Simulation summary

compound; case; functional; remark; principal ¹⁷⁷Hf hyperfine value (smallest in size) [MHz]; principal ¹⁷⁷Hf hyperfine value (middle in size) [MHz]; principal ¹⁷⁷Hf hyperfine value (largest in size) [MHz]
monoclinic hafnia; zirconium-zirconium pair (ZrHf–ZrHf), charge -1, spin 1/2, about C1 symmetry, nucleus: Hf with 7 O at 2.05 to 2.25 Å, 5.76 Å from the atom with the most spin; DFT-HSE06; "hardly checked against measurements for such a metal; the isotropic part lacks core polarization"; 12.7; 13.5; 13.8